Compound	System	Method	Remark	r‡(O-Hf), longer of two cleaved bonds [Å]	ν<sub>imag</sub> of the transition state (lower bound) [cm⁻¹]
a-HfO<sub>2</sub> surface, OH coverage 6.7 nm⁻²	etch step *Hf + *OH + HF(g) + NH3(g) → *Hf-F + H2O(g) + NH3(g) (HF turning OH into H2O, with NH3 as the proton's relay), 1.19 nm² cell	r²SCAN+rVV10	one patch of a glass that a learned potential made; the saddle covers only a later part of the step	3.91	136